Relaxed structures from a DFT study of an O vacancy near the interface of GeO2 on Ge(110)

They can include metastable forms and reference structures, such as a clean host or a free molecule. Learned potentials proposed many of the starting structures, and made any amorphous part.

A periodic cell (Ge127H4O70, charge -2), relaxed in r2SCAN:
201
Lattice="11.3532 0 0 0 12.0419 0 -0.2367 0.3268 27.2834" pbc="T T T"
Ge 2.804 2.146 0.656
Ge 8.496 6.146 0.681
Ge 2.658 6.199 0.67
Ge 8.427 10.141 0.734
Ge 1.361 0.176 0.816
Ge 7.262 4.011 0.842
Ge 1.355 4.116 0.845
Ge 2.668 10.11 0.764
Ge 7.109 0.148 0.87
Ge 8.671 1.986 0.909
Ge 7.078 8.133 0.955
Ge 1.215 8.153 0.978
Ge 4.28 2.135 2.672
Ge 4.254 6.117 2.653
Ge 5.615 0.082 2.791
Ge 5.741 4.117 2.789
Ge 9.899 6.117 2.768
Ge 4.185 10.116 2.768
Ge 9.847 10.155 2.775
Ge 0.017 0.065 2.873
Ge 10.016 2.104 2.912
Ge 0.018 4.14 2.897
Ge 5.653 8.126 2.904
Ge 11.26 8.149 2.991
Ge 2.855 2.105 4.73
Ge 2.869 6.105 4.747
Ge 1.446 0.076 4.85
Ge 7.044 0.09 4.808
Ge 8.489 2.095 4.835
Ge 7.074 4.11 4.846
Ge 8.496 6.109 4.809
Ge 2.841 10.108 4.83
Ge 8.481 10.143 4.809
Ge 1.446 4.114 4.864
Ge 1.421 8.102 4.899
Ge 7.075 8.119 4.879
Ge -0.003 0.086 6.838
Ge 5.663 0.086 6.833
Ge 4.239 2.091 6.79
Ge 9.92 2.087 6.837
Ge 4.257 6.103 6.805
Ge 9.925 6.093 6.835
Ge 4.255 10.103 6.842
Ge 9.927 10.119 6.805
Ge -0.002 4.093 6.854
Ge 5.673 4.094 6.852
Ge -0.01 8.101 6.884
Ge 5.682 8.102 6.869
Ge 2.816 2.081 8.813
Ge 2.834 6.088 8.83
Ge 7.101 8.081 8.847
Ge 2.816 10.104 8.843
Ge 8.521 10.092 8.822
Ge 7.103 12.11 8.827
Ge 8.527 2.079 8.859
Ge 1.401 4.096 8.871
Ge 7.101 4.084 8.859
Ge 8.532 6.089 8.876
Ge 1.405 8.083 8.885
Ge 1.399 12.114 8.854
Ge 4.248 2.064 10.815
Ge 5.655 4.081 10.84
Ge 4.257 6.097 10.847
Ge 4.278 10.046 10.812
Ge 9.936 10.073 10.832
Ge 5.656 12.083 10.808
Ge 9.953 2.098 10.873
Ge 0.008 4.111 10.908
Ge 0.013 8.081 10.913
Ge 5.732 8.073 10.858
Ge -0.007 12.087 10.879
Ge 9.885 6.091 10.962
Ge 7.175 12.061 12.728
Ge 2.829 2.023 12.832
Ge 8.453 2.086 12.818
Ge 8.455 9.96 12.771
Ge 1.489 12.016 12.839
Ge 1.441 4.071 12.928
Ge 6.955 4.08 12.918
Ge 2.929 6.097 12.948
Ge 8.329 6.158 12.929
Ge 1.521 8.101 12.879
Ge 3.021 10.075 12.913
Ge 6.808 8.128 13.068
Ge 9.891 9.988 14.75
Ge 5.846 12.086 14.747
Ge 4.258 1.904 14.832
Ge 9.857 1.878 14.818
Ge 11.182 3.977 14.841
Ge 0.009 8.053 14.814
Ge -0.026 11.946 14.774
Ge 5.388 4.129 14.905
Ge 9.899 6.075 14.861
Ge 4.343 6.431 15.03
Ge 4.502 10.018 14.97
Ge 6.053 8.144 15.816
H 9.015 9.997 16.006
O 6.763 3.945 16.07
O 3.204 10.485 16.141
O 6.962 0.194 16.191
O 3.15 1.44 16.177
O 0.839 4.05 16.327
O 3.066 6.392 16.319
O 0.809 11.831 16.349
O 0.822 8.208 16.405
O 9.085 6.318 16.458
Ge 8.391 1.131 16.666
Ge 2.511 11.952 16.762
Ge 2.058 7.395 17.312
O 5.468 8.06 17.583
H 6.176 11.346 17.647
O 11.156 1.904 17.751
Ge 6.915 3.682 17.776
O 9.209 12.035 17.781
O 7.952 2.303 17.925
Ge 0.25 3.572 17.893
Ge 9.153 5.814 18.119
O 5.431 10.96 18.142
O 1.285 6.273 18.428
O 2.69 8.607 18.41
O 10.287 4.548 18.488
O 7.597 5.101 18.533
O 2.673 12.054 18.499
O 5.397 3.271 18.561
Ge 5.752 9.343 18.715
Ge 10.394 0.74 18.818
O 1.549 3.592 19.063
O 7.483 9.377 19.113
O 9.443 7.198 19.177
Ge 2.068 5.178 19.536
O 3.82 5.387 19.528
O 0.046 11.525 19.487
Ge 1.743 11.632 19.902
Ge 4.779 3.996 20.014
Ge 8.235 8.125 20.043
Ge 3.069 8.72 20.125
O 9.876 1.743 20.152
O 4.782 9.053 20.16
O 6.933 7.021 20.399
O 2.209 10.152 20.692
O 3.647 3.075 20.95
O 1.922 0.853 21.104
O 6.12 4.346 21.071
O 1.537 5.567 21.144
O 7.527 0.735 21.284
O 8.789 8.868 21.545
O 4.675 0.493 21.626
Ge 8.99 1.625 21.621
Ge 6.658 5.885 21.654
Ge 3.329 1.59 21.796
Ge 2.042 7.118 21.793
O 8.625 3.246 22.094
O 0.491 7.897 22.143
O 6.318 10.406 22.205
Ge 6.242 12.156 22.285
O 5.312 6.604 22.531
O 8.021 5.748 22.748
Ge 7.737 9.546 22.787
O 10.007 1.03 22.909
O -0.01 10.575 22.947
O 2.698 6.599 23.363
O 2.88 1.908 23.46
Ge 8.61 4.267 23.489
Ge 0.21 8.945 23.492
O 8.554 10.791 23.673
Ge 10.112 11.549 23.717
O 6.404 0.812 23.889
O 7.205 8.316 23.89
Ge 5.722 7.406 24.016
O 10.203 4.538 24.141
O 4.587 3.907 24.302
O 10.118 8.431 24.381
O 4.426 8.485 24.515
Ge 3.071 3.115 24.707
O 7.459 3.766 24.713
O 1.789 4.32 24.739
O 1.544 8.793 24.651
Ge 2.044 7.102 24.893
H 4.002 12.338 24.953
O 0.243 2.208 25.135
Ge 0.108 3.97 25.212
Ge 5.939 4.479 25.239
O 6.076 6.215 25.23
Ge 5.472 12.254 25.264
O 0.447 6.406 25.358
O 10.536 11.697 25.392
O 6 10.586 25.546
Ge 10.452 7.473 25.813
Ge 4.769 9.418 25.968
Ge 10.898 1.107 26.323
O 3.249 2.34 26.271
O 3.08 6.776 26.265
O 9.089 6.546 26.357
O 3.392 10.326 26.532
O 5.957 1.047 26.714
O 9.363 1.89 26.718
H 9.056 10.441 26.765
O 5.712 4.106 26.919
O -0.21 4.299 26.914
O 5.437 8.317 27.122
O 10.948 8.54 27.106

A periodic cell (Ge127H4O70, charge -1, net moment 1 μB), relaxed in r2SCAN:
201
Lattice="11.3532 0 0 0 12.0419 0 -0.2367 0.3268 27.2834" pbc="T T T"
Ge 2.8 2.154 0.658
Ge 2.663 6.204 0.665
Ge 8.513 6.162 0.666
Ge 1.366 0.179 0.838
Ge 7.27 4.029 0.838
Ge 1.349 4.128 0.836
Ge 2.673 10.11 0.78
Ge 8.417 10.15 0.76
Ge 7.105 0.16 0.879
Ge 8.668 1.996 0.923
Ge 7.082 8.136 0.992
Ge 1.213 8.158 0.975
Ge 4.271 2.152 2.676
Ge 4.247 6.128 2.663
Ge 5.603 0.095 2.798
Ge 5.74 4.13 2.788
Ge 9.894 6.127 2.77
Ge 4.183 10.123 2.788
Ge 9.836 10.164 2.798
Ge 0.012 0.07 2.89
Ge 10.013 2.113 2.927
Ge 0.014 4.15 2.895
Ge 5.648 8.13 2.945
Ge 11.253 8.158 2.988
Ge 2.842 2.113 4.738
Ge 7.028 0.102 4.817
Ge 8.48 2.1 4.849
Ge 2.86 6.112 4.757
Ge 8.484 6.115 4.817
Ge 2.83 10.111 4.845
Ge 8.464 10.15 4.832
Ge 1.436 0.083 4.87
Ge 1.432 4.125 4.872
Ge 7.062 4.117 4.853
Ge 1.408 8.108 4.901
Ge 7.062 8.125 4.934
Ge 5.641 0.091 6.841
Ge 4.217 2.101 6.803
Ge 4.238 6.111 6.826
Ge 9.906 10.123 6.831
Ge -0.017 0.086 6.862
Ge 9.908 2.094 6.854
Ge -0.019 4.103 6.865
Ge 5.652 4.1 6.859
Ge 9.903 6.105 6.85
Ge -0.026 8.106 6.886
Ge 5.666 8.102 6.945
Ge 4.241 10.107 6.859
Ge 2.791 2.084 8.826
Ge 2.813 6.092 8.847
Ge 7.08 12.119 8.833
Ge 8.501 2.083 8.867
Ge 1.375 4.102 8.89
Ge 7.075 4.089 8.866
Ge 8.505 6.092 8.893
Ge 1.381 8.087 8.889
Ge 2.801 10.099 8.855
Ge 8.496 10.1 8.853
Ge 1.378 12.114 8.883
Ge 7.077 8.091 8.959
Ge 4.218 2.069 10.828
Ge 4.254 10.073 10.833
Ge 5.64 12.099 10.818
Ge 9.911 2.097 10.885
Ge -0.034 4.102 10.918
Ge 5.634 4.075 10.852
Ge 4.216 6.076 10.885
Ge -0.012 8.082 10.914
Ge 9.91 10.075 10.859
Ge -0.042 12.098 10.902
Ge 9.863 6.096 10.967
Ge 5.661 8.068 11.003
Ge 7.148 12.088 12.744
Ge 2.798 2.027 12.837
Ge 8.456 2.091 12.859
Ge 1.362 4.034 12.946
Ge 6.941 4.067 12.919
Ge 2.813 6.053 12.918
Ge 1.468 8.1 12.887
Ge 8.495 10.04 12.857
Ge 2.922 10.103 12.865
Ge 1.417 12.047 12.88
Ge 8.384 6.079 12.992
Ge 6.985 8.117 13.133
Ge 4.197 1.949 14.842
Ge -0.023 8.036 14.82
Ge 9.891 9.994 14.845
Ge -0.06 11.966 14.842
Ge 5.863 12.203 14.775
Ge 9.824 1.891 14.883
Ge 11.185 3.95 14.908
Ge 5.436 4.081 14.921
Ge 9.912 6.044 14.925
Ge 4.358 10.275 14.884
Ge 4.152 6.205 15
Ge 5.549 8.182 15.303
O 6.772 3.903 16.107
H 8.99 9.96 16.083
O 3.107 10.565 16.112
O 6.979 0.216 16.212
O 3.089 1.512 16.183
O 0.859 4.009 16.377
O 3.036 6.213 16.4
O 0.843 8.158 16.381
O 0.761 11.863 16.424
O 9.061 6.337 16.484
Ge 8.406 1.141 16.758
Ge 2.461 12.034 16.795
O 5.942 8.051 17.063
Ge 2.008 7.285 17.313
H 6.188 11.304 17.454
O 11.164 1.868 17.788
Ge 6.896 3.67 17.829
O 9.221 12.015 17.839
Ge 0.238 3.538 17.939
O 5.449 10.8 17.85
O 7.913 2.279 18.018
Ge 9.138 5.798 18.139
O 2.798 8.492 18.291
O 10.217 4.473 18.445
Ge 5.918 9.217 18.396
O 7.569 5.109 18.543
O 1.21 6.239 18.468
O 2.732 12.137 18.507
O 5.356 3.289 18.572
Ge 10.452 0.675 18.863
O 7.59 9.292 18.945
O 1.496 3.579 19.146
O 9.501 7.147 19.211
O 3.775 5.389 19.532
O 0.144 11.454 19.465
Ge 2.024 5.169 19.593
O 4.954 8.826 19.819
Ge 1.837 11.61 19.905
Ge 4.746 4.009 20.037
Ge 8.281 8.113 20.019
Ge 3.221 8.648 20.001
O 9.962 1.662 20.212
O 6.987 7.007 20.376
O 2.454 10.129 20.579
O 3.61 3.085 20.964
O 1.957 0.795 21.142
O 6.098 4.368 21.071
O 1.53 5.62 21.188
O 7.558 0.724 21.287
O 8.798 8.926 21.488
O 4.717 0.535 21.588
Ge 9.009 1.622 21.647
Ge 6.672 5.901 21.648
Ge 3.348 1.588 21.817
Ge 2.116 7.169 21.786
O 8.638 3.261 22.051
O 0.609 8.041 22.086
O 6.312 10.403 22.173
Ge 6.26 12.157 22.282
O 5.333 6.658 22.502
O 8.034 5.748 22.738
Ge 7.745 9.558 22.756
O 9.98 1.078 22.99
O 0.015 10.638 22.965
O 2.739 6.647 23.363
O 2.908 1.893 23.479
Ge 8.62 4.26 23.47
Ge 0.265 9.004 23.488
O 8.556 10.807 23.636
Ge 10.11 11.57 23.746
O 6.407 0.798 23.889
O 7.24 8.316 23.854
Ge 5.747 7.424 24.01
O 10.213 4.516 24.125
O 4.588 3.926 24.296
O 10.163 8.453 24.339
O 4.462 8.503 24.529
Ge 3.081 3.122 24.713
O 7.46 3.754 24.682
O 1.785 4.312 24.712
O 1.583 8.835 24.657
Ge 2.065 7.137 24.892
H 4.014 12.316 24.962
O 0.261 2.187 25.162
Ge 0.114 3.946 25.203
Ge 5.952 4.483 25.226
O 6.104 6.219 25.205
O 0.466 6.438 25.329
Ge 5.484 12.244 25.274
O 10.504 11.689 25.429
O 6.025 10.583 25.575
Ge 10.471 7.501 25.787
Ge 4.791 9.418 25.999
O 3.261 2.355 26.279
O 9.094 6.593 26.334
O 3.093 6.794 26.263
Ge 10.895 1.099 26.352
O 3.416 10.332 26.559
O 5.972 1.057 26.71
O 9.373 1.911 26.738
H 9.052 10.439 26.796
O 5.73 4.118 26.906
O -0.206 4.325 26.893
O 10.964 8.565 27.085
O 5.444 8.311 27.155

A periodic cell (Ge127H4O70, charge +2), relaxed in r2SCAN:
201
Lattice="11.3532 0 0 0 12.0419 0 -0.2367 0.3268 27.2834" pbc="T T T"
Ge 2.759 2.111 0.676
Ge 8.448 6.132 0.727
Ge 1.311 0.149 0.835
Ge 2.595 6.184 0.794
Ge 2.633 10.089 0.788
Ge 8.386 10.134 0.778
Ge 7.061 0.139 0.893
Ge 8.628 1.969 0.933
Ge 7.216 3.998 0.851
Ge 1.306 4.085 0.879
Ge 7.044 8.128 1.016
Ge 1.157 8.154 1.042
Ge 4.234 2.126 2.697
Ge 4.219 6.113 2.723
Ge 5.569 0.067 2.813
Ge 5.701 4.099 2.809
Ge 9.859 6.11 2.808
Ge 4.144 10.107 2.792
Ge 9.798 10.154 2.819
Ge -0.022 0.051 2.897
Ge 9.978 2.098 2.937
Ge -0.02 4.122 2.932
Ge 5.619 8.119 2.974
Ge 11.207 8.144 3.048
Ge 7.005 0.093 4.815
Ge 2.815 2.094 4.756
Ge 2.834 6.1 4.797
Ge 8.458 6.092 4.845
Ge 2.803 10.094 4.844
Ge 1.406 0.073 4.874
Ge 8.458 2.083 4.853
Ge 1.408 4.117 4.895
Ge 7.032 4.101 4.866
Ge 1.378 8.103 4.936
Ge 8.44 10.135 4.856
Ge 7.041 8.117 4.954
Ge 5.626 0.082 6.832
Ge 4.199 2.094 6.817
Ge 9.894 2.091 6.848
Ge 4.225 6.11 6.84
Ge 4.224 10.109 6.84
Ge 9.888 10.119 6.844
Ge -0.032 4.091 6.88
Ge 5.634 4.085 6.872
Ge 9.882 6.097 6.868
Ge -0.049 8.092 6.915
Ge -0.034 12.117 6.867
Ge 5.649 8.097 6.961
Ge 2.784 2.076 8.848
Ge 2.79 10.092 8.828
Ge 7.073 12.128 8.807
Ge 8.5 2.081 8.857
Ge 1.38 4.107 8.885
Ge 7.062 4.084 8.872
Ge 2.81 6.095 8.852
Ge 8.494 6.08 8.909
Ge 1.368 8.091 8.902
Ge 8.487 10.1 8.867
Ge 1.37 12.113 8.881
Ge 7.073 8.093 8.962
Ge 4.257 10.087 10.778
Ge 5.639 12.107 10.778
Ge 4.206 2.071 10.862
Ge 9.933 2.113 10.852
Ge -0.012 4.108 10.905
Ge 5.629 4.066 10.86
Ge 4.222 6.082 10.87
Ge -0.018 8.085 10.927
Ge 9.906 10.085 10.866
Ge -0.038 12.1 10.902
Ge 9.869 6.092 10.967
Ge 5.657 8.075 10.985
Ge 7.179 12.122 12.66
Ge 8.497 2.108 12.819
Ge 2.938 10.107 12.8
Ge 2.789 2.037 12.895
Ge 1.38 4.067 12.927
Ge 6.944 4.058 12.916
Ge 2.822 6.078 12.887
Ge 1.472 8.122 12.887
Ge 8.499 10.06 12.865
Ge 1.427 12.046 12.877
Ge 8.392 6.06 12.986
Ge 7.018 8.105 13.076
Ge 5.89 0.245 14.661
Ge 4.459 10.295 14.739
Ge 9.904 1.949 14.819
Ge -0.042 8.069 14.805
Ge -0.036 11.981 14.847
Ge 4.196 1.976 14.924
Ge -0.128 4.013 14.885
Ge 5.46 4.099 14.939
Ge 9.911 6.075 14.93
Ge 9.883 10.03 14.864
Ge 4.151 6.2 14.963
Ge 5.585 8.184 15.186
O 3.129 10.552 15.903
O 7.074 0.359 16.041
O 6.8 4.023 16.114
H 9.003 9.982 16.113
O 0.915 4.022 16.335
O 2.95 6.177 16.288
O 3.269 1.448 16.405
O 0.749 8.143 16.408
O 0.82 11.902 16.435
O 9.108 6.38 16.502
Ge 8.474 1.268 16.666
Ge 2.529 11.944 16.716
O 6.252 8.133 16.86
H 6.361 11.466 17.071
Ge 2.027 7.316 17.222
O 5.674 10.866 17.455
O 9.257 12.11 17.738
Ge 6.937 3.743 17.834
O 3.093 8.572 17.802
O -0.066 1.912 17.853
Ge 0.334 3.596 17.927
O 7.984 2.365 17.95
Ge 6.23 9.361 18.128
Ge 9.199 5.837 18.159
O 10.333 4.553 18.431
O 2.796 11.441 18.475
O 5.411 3.307 18.565
O 7.632 5.155 18.574
O 1.37 6.49 18.602
Ge 10.396 0.783 18.852
O 7.79 9.342 18.887
O 1.657 3.711 19.043
Ge 3.409 9.694 19.053
O 9.531 7.142 19.282
O 0.068 11.512 19.44
O 5.037 9.318 19.457
Ge 2.137 5.28 19.616
O 3.885 5.441 19.555
Ge 4.814 4.033 20.039
Ge 8.315 8.138 20.05
Ge 1.684 11.571 20.017
O 9.872 1.725 20.195
O 6.915 7.16 20.409
O 2.351 9.984 20.435
O 1.989 0.876 21.022
O 3.695 3.077 20.958
O 6.186 4.403 21.034
O 1.589 5.502 21.242
O 7.508 0.753 21.312
O 8.806 8.955 21.516
O 4.661 0.459 21.627
Ge 6.67 5.958 21.637
Ge 8.981 1.616 21.678
Ge 3.38 1.617 21.834
Ge 2.116 7.015 22.02
O 8.671 3.25 22.118
O 0.551 7.839 22.248
O 6.3 10.386 22.171
Ge 6.238 12.133 22.31
O 5.292 6.605 22.52
O 8.053 5.784 22.699
Ge 7.716 9.535 22.784
O 10.043 0.966 22.893
O 0.009 10.524 22.987
O 2.822 1.904 23.457
Ge 8.601 4.307 23.487
O 2.686 6.429 23.604
Ge 0.231 8.905 23.583
O 8.531 10.778 23.671
Ge 10.107 11.5 23.734
O 6.371 0.779 23.912
O 7.184 8.284 23.854
Ge 5.686 7.397 24.021
O 10.173 4.576 24.199
O 4.549 3.855 24.322
O 10.116 8.403 24.438
O 4.401 8.465 24.562
Ge 3.03 3.087 24.748
O 7.423 3.783 24.673
O 1.737 4.269 24.843
O 1.548 8.762 24.759
H 3.972 12.297 24.968
O 0.153 2.166 25.141
Ge 2.024 7.077 25.069
Ge 5.905 4.466 25.233
O 6.029 6.203 25.232
Ge 0.044 3.923 25.262
Ge 5.44 12.217 25.29
O 10.498 11.644 25.418
O 0.429 6.394 25.529
O 5.98 10.556 25.587
Ge 10.414 7.465 25.892
Ge 4.747 9.391 26.017
Ge 10.838 1.064 26.341
O 3.207 2.282 26.3
O 9.034 6.55 26.411
O 3.074 6.804 26.437
O 3.374 10.315 26.578
O 5.919 1.025 26.736
O 9.302 1.837 26.751
H 9.033 10.44 26.823
O 5.693 4.083 26.916
O 11.083 4.231 26.974
O 5.399 8.31 27.2
O 10.88 8.542 27.191

A periodic cell (Ge127H4O70, charge +2), relaxed in r2SCAN:
201
Lattice="11.3532 0 0 0 12.0419 0 -0.2367 0.3268 27.2834" pbc="T T T"
Ge 2.796 2.147 0.646
Ge 2.65 6.213 0.669
Ge 8.507 6.165 0.652
Ge 8.414 10.155 0.75
Ge 1.35 0.18 0.814
Ge 7.257 4.037 0.823
Ge 1.347 4.128 0.836
Ge 2.667 10.113 0.755
Ge 7.098 0.171 0.866
Ge 8.666 2.004 0.918
Ge 7.074 8.147 0.986
Ge 1.196 8.171 0.967
Ge 4.269 2.154 2.666
Ge 4.24 6.14 2.664
Ge 5.604 0.085 2.792
Ge 5.737 4.128 2.782
Ge 9.884 6.138 2.769
Ge 4.173 10.127 2.772
Ge 9.828 10.169 2.791
Ge 0.01 0.066 2.873
Ge 10.01 2.122 2.925
Ge 0.015 4.149 2.898
Ge 5.654 8.13 2.956
Ge 11.253 8.155 2.994
Ge 2.845 2.106 4.723
Ge 7.027 0.107 4.805
Ge 8.487 2.095 4.844
Ge 7.053 4.123 4.849
Ge 2.861 6.112 4.759
Ge 8.488 6.106 4.819
Ge 2.831 10.104 4.831
Ge 8.47 10.14 4.837
Ge 1.425 0.091 4.858
Ge 1.427 4.136 4.875
Ge 1.396 8.12 4.908
Ge 7.056 8.132 4.948
Ge 5.647 0.081 6.835
Ge 4.213 2.104 6.789
Ge 4.23 6.119 6.828
Ge 4.23 10.121 6.85
Ge 9.897 10.127 6.838
Ge 9.905 2.1 6.854
Ge -0.013 4.094 6.87
Ge 5.652 4.09 6.857
Ge 9.894 6.112 6.857
Ge -0.025 8.097 6.9
Ge -0.012 12.116 6.86
Ge 5.663 8.098 6.964
Ge 2.798 2.069 8.816
Ge 7.073 12.127 8.83
Ge 8.508 2.073 8.868
Ge 1.378 4.106 8.892
Ge 7.066 4.092 8.87
Ge 2.817 6.087 8.854
Ge 8.503 6.08 8.902
Ge 1.371 8.097 8.905
Ge 2.806 10.088 8.855
Ge 8.495 10.091 8.869
Ge 1.372 12.117 8.884
Ge 7.063 8.098 8.986
Ge 4.213 2.068 10.822
Ge 4.242 10.088 10.839
Ge 5.65 12.088 10.821
Ge 9.911 2.096 10.885
Ge -0.022 4.085 10.92
Ge 5.637 4.059 10.859
Ge 4.208 6.075 10.894
Ge -0.012 8.075 10.938
Ge 9.896 10.081 10.876
Ge -0.035 12.083 10.912
Ge 9.861 6.094 10.973
Ge 5.653 8.062 11.031
Ge 2.804 2.01 12.833
Ge 7.146 12.095 12.75
Ge 8.474 2.08 12.868
Ge 1.36 4.028 12.949
Ge 6.937 4.056 12.927
Ge 2.796 6.042 12.911
Ge 1.467 8.114 12.905
Ge 8.493 10.03 12.885
Ge 2.941 10.097 12.886
Ge 1.412 12.043 12.892
Ge 8.389 6.055 12.993
Ge 6.991 8.102 13.145
Ge -0.019 8.036 14.844
Ge 5.88 12.214 14.796
Ge 4.186 1.942 14.854
Ge 9.824 1.898 14.905
Ge 11.198 3.942 14.924
Ge 5.439 4.063 14.936
Ge 9.92 6.041 14.93
Ge 9.885 9.994 14.872
Ge 4.373 10.287 14.924
Ge -0.066 11.964 14.86
Ge 4.12 6.172 14.996
Ge 5.511 8.153 15.284
O 6.771 3.892 16.106
H 8.991 9.949 16.112
O 3.049 10.571 16.057
O 6.995 0.247 16.21
O 3.065 1.502 16.165
O 0.865 4.007 16.381
O 2.981 6.206 16.357
O 0.83 8.157 16.4
O 0.744 11.863 16.435
O 9.05 6.337 16.459
Ge 8.419 1.16 16.788
Ge 2.445 12.028 16.808
O 5.964 7.965 17.005
Ge 1.993 7.271 17.33
H 6.195 11.246 17.441
O 5.434 10.671 17.646
O 11.153 1.873 17.773
Ge 6.892 3.683 17.842
O 9.232 12.021 17.84
O 7.922 2.301 18.029
Ge 0.231 3.541 17.95
Ge 9.13 5.814 18.13
O 2.824 8.468 18.275
Ge 5.922 9.145 18.343
O 10.19 4.47 18.399
O 7.553 5.141 18.517
O 1.2 6.218 18.473
O 2.761 12.117 18.504
O 5.35 3.294 18.565
Ge 10.469 0.678 18.873
O 7.587 9.268 18.881
O 1.477 3.574 19.164
O 9.51 7.165 19.182
O 0.17 11.456 19.447
O 3.769 5.387 19.515
Ge 2.023 5.158 19.613
O 4.971 8.808 19.779
Ge 1.857 11.606 19.913
Ge 4.745 4.014 20.037
Ge 8.287 8.127 20
Ge 3.236 8.634 19.994
O 9.978 1.67 20.212
O 7.002 7.017 20.368
O 2.478 10.12 20.568
O 3.603 3.104 20.969
O 1.971 0.796 21.139
O 6.111 4.376 21.05
O 1.541 5.62 21.206
O 7.573 0.74 21.289
O 8.797 8.962 21.453
O 4.731 0.566 21.593
Ge 6.679 5.908 21.637
Ge 9.026 1.635 21.651
Ge 3.351 1.603 21.821
Ge 2.136 7.166 21.799
O 8.665 3.277 22.054
O 0.638 8.049 22.1
O 6.311 10.422 22.167
Ge 6.272 12.175 22.28
O 5.334 6.66 22.492
O 8.028 5.76 22.743
Ge 7.744 9.57 22.735
O 9.993 1.081 22.993
O 0.037 10.643 22.985
O 2.753 6.642 23.382
O 2.898 1.903 23.485
Ge 8.628 4.276 23.469
Ge 0.283 9.007 23.499
O 8.566 10.797 23.636
Ge 10.113 11.569 23.737
O 7.242 8.328 23.837
O 6.429 0.797 23.898
Ge 5.755 7.43 23.994
O 10.213 4.555 24.147
O 4.595 3.925 24.299
O 10.174 8.444 24.338
O 4.468 8.503 24.536
Ge 3.086 3.129 24.712
O 7.474 3.771 24.693
O 1.579 8.823 24.695
O 1.8 4.33 24.754
Ge 2.072 7.128 24.905
H 4.021 12.314 24.957
O 0.261 2.211 25.16
Ge 0.116 3.973 25.206
Ge 5.96 4.498 25.212
O 6.095 6.236 25.211
Ge 5.492 12.244 25.266
O 0.479 6.429 25.38
O 10.486 11.697 25.431
O 6.034 10.589 25.615
Ge 10.473 7.499 25.784
Ge 4.789 9.422 25.995
Ge 10.884 1.114 26.324
O 3.264 2.361 26.288
O 9.095 6.59 26.343
O 3.098 6.805 26.294
O 3.408 10.339 26.55
O 5.961 1.063 26.716
O 9.37 1.925 26.747
H 9.071 10.464 26.801
O 5.729 4.125 26.9
O -0.209 4.315 26.914
O 10.932 8.555 27.11
O 5.403 8.339 27.204
